{"compound": "Rh3Pd2", "space_group": "R-3m", "method": "r2SCAN meta-GGA", "nearest-neighbour Rh–Rh distance [Å]": 2.65, "nearest-neighbour Pd–Pd distance [Å]": 2.72}
{"compound": "Sc3CuAl3Ge2", "space_group": "P-62m", "method": "r2SCAN meta-GGA", "calculated electronic band gap [eV]": 0.00}
{"compound": "Mn2Pd3", "space_group": "I4/mmm", "method": "r2SCAN meta-GGA", "mean Mn Bader volume [Å³]": 11.2, "mean Pd Bader volume [Å³]": 17.2}
{"compound": "ZrTi5N6", "space_group": "C2/m", "method": "r2SCAN meta-GGA", "L*": 88, "a* coordinate in CIELAB color space": -7, "CIELAB yellow-blue coordinate b*": 53, "colour coordinate C* (CIELAB)": 54}
{"compound": "Pb3Te2Cl2", "space_group": "C2/m", "method": "r2SCAN+rVV10", "calculated electronic band gap [eV]": 1.35}
{"compound": "Sc4Ni2Ga5", "space_group": "P2/m", "method": "r2SCAN meta-GGA", "L*": 77, "a* coordinate in CIELAB color space": 3, "CIELAB yellow-blue coordinate b*": 3, "colour coordinate C* (CIELAB)": 4}
{"compound": "MgGa2Ge2", "space_group": "P-3m1", "method": "r2SCAN meta-GGA", "average Bader charge of Mg [e]": 1.58, "average Bader charge of Ga [e]": 0.32, "average Bader charge of Ge [e]": -1.11}
{"compound": "Ti5In6", "space_group": "Immm", "method": "r2SCAN meta-GGA", "electronic density of states at the Fermi level N(EF) [per eV per atom]": 0.49}
{"compound": "ZrCo4Ni", "space_group": "F-43m", "method": "r2SCAN meta-GGA", "mean Zr Bader volume [Å³]": 12.7, "mean Co Bader volume [Å³]": 12.3, "mean Ni Bader volume [Å³]": 13.5}
{"compound": "K3CaNi2F9", "space_group": "P-3m1", "method": "r2SCAN+U", "in-plane electron effective mass m*ab [m0]": 16}
{"compound": "Ra2NbF8", "space_group": "Cm", "method": "r2SCAN meta-GGA", "shortest Nb–F distance [Å]": 1.98, "shortest Ra–F distance [Å]": 2.70}
{"compound": "K2UTcO6", "space_group": "Fm-3m", "method": "r2SCAN meta-GGA", "modulus of rigidity (G) [GPa]": 85.1, "elastic modulus [GPa]": 218, "Poisson's ratio": 0.28, "mass density [g/cm³]": 6.16, "K [GPa]": 165, "universal elastic anisotropy (AU)": 0.57}
{"compound": "V4O9", "space_group": "C2/m", "method": "r2SCAN+U", "bulk modulus B0 [GPa]": 55}
{"compound": "CaLaPd5Si2", "space_group": "P4/mmm", "method": "r2SCAN meta-GGA", "EFG tensor eigenvalue Vzz for Ca [×10²¹ V/m²]": -1.62, "electric field gradient asymmetry η at the calcium nucleus": 0.00, "abs(CQ) for Ca [MHz]": 1.60, "highest zero-field quadrupole resonance frequency of the Ca nuclei [MHz]": 0.343, "EFG tensor eigenvalue Vzz for La [×10²¹ V/m²]": -1.00, "electric field gradient asymmetry η at the lanthanum nucleus": 0.00}
{"compound": "CsPu(SO4)2", "space_group": "R-3", "method": "r2SCAN+U", "spontaneous magnetization [T]": 0.28}
{"compound": "SrCaAg2Cl6", "space_group": "R3", "method": "r2SCAN+rVV10", "conduction-band effective mass [m0]": 0.43}